Computed values

clean Al(111), N atom (bonded to 2 C and Zr; one of 2 alike) of intact adsorbed Zr(NMe2)4, θ = 0.91 nm⁻² by PBEsol ΔSCF on r2SCAN+rVV10 geometries (remark: its lab check passed, but had no case like this; the hole is probably overscreened in this small cell; a charge-transfer final state, so the main line may lie higher) => EB(N 1s) (EF = 0, calibrated to one experimental line) 398.61 eV
cubic RuTi (Pm-3m, No. 221), Au diffusion via vacancies, replacing ruthenium, with a ruthenium-site vacancy as its partner by DFT (r2SCAN) => Q_Bader(Au), lowest-energy state -1.75 e, magnetic moment of Au in the lowest-energy state 0 μB, relaxation volume in the lowest-energy state 0.6 Å3, shortest Au–Ti interatomic distance in the most stable configuration 2.72 Å, shortest Au–Ru interatomic distance in the most stable configuration 3.05 Å